1. C substituting for O close to the interface between amorphous Al2O3 and bixbyite In2O3(001), site in bixbyite In2O3, depth 6.2 Å, origin at interface 1: TASK (remark: one site in one model; a nearby site is lower; a lower state of another sort isn't counted; includes a wider rearrangement of the stack; an unsure charge correction; the same calculation in HSE06 missed its lab check) transition level above valence band of bixbyite In2O3 (+4/+2) 1.76 eV